First-principles data

At the vdW-DF-cx level, rock-salt ZnO shows a theoretical band gap of 0.86 eV. When ZnO (wurtzite, P63mc) is measured, the band gap is 3.37 eV.

At the GGA-PBEsol level, Sn4SiGe3 (Cm, no. 8) shows a volume of 28.1 Å³/atom.